Simulation summary

Si(100)-(2×1), with one H on each dimer atom, etch step (*Si)2(*SiH)SnH + HCl(g) → (*Si)(*SiH)SnHCl + *SiH (HCl breaking the Sn-Si back bond; Sn in place of the reacting Si atom), 1.18 nm² cell
functional: HSE06-D3(BJ)//r2SCAN+rVV10
remark: its k-points omit Γ, so the gap may be too wide
computed initial thin-slab band gap including surface states: 2.08 eV
E_HOMO − E_vac of the slab before reaction: -5.39 eV
slab LUMO energy vs. vacuum before the reaction step: -3.31 eV
computed HOMO–LUMO gap of the thin slab after the step (including surface states, any gaseous product removed): 2.18 eV
E_HOMO − E_vac of the slab (after the step, any gaseous product desorbed): -5.87 eV
E_LUMO of the reacted slab (E_vac = 0, any gas product removed): -3.68 eV

a-SiO2 with 4.1 surface OH sites per nm², etch step (*O)3SiF + Cl2(g) → (*O)2SiClF + *OCl (Cl2 breaking the Si-O back bond), attack on the 1.63 Å bond of the Si with pre-reaction bonds to F (1.59 Å) and O (1.60, 1.63, 1.63 Å), in a cell of 1.45 nm²
functional: HSE06-D3(BJ)//r2SCAN+rVV10
remark: its electronic state is in doubt; one patch of a glass that a learned potential made; one site of one small amorphous model; the reference surface relaxed to a lower form; the surface is metastable, as it has a lower form
computed transition-state bandgap of the thin slab with surface states: 2.51 eV